Calculated properties

Q: What does HSE06 ΔSCF on r2SCAN+rVV10 geometries give for a Mg atom (in C5H5Mg; bonded to 5 C, and to 3 O of the surface) of the adsorbed product of the step O-H* + MgCp2 → O-Mg(C5H5)* + CpH on hydroxylated MgO(111) (13.1 bridging OH/nm²) (adsorbed at an areal density of 1.09/nm²) (remark: not checked against measurements; the product may have lower forms)?
A: The core-level Mg 2p3/2 binding-energy shift (relative to Mg bonded to 10 C in gaseous MgCp2) is -3.90 eV.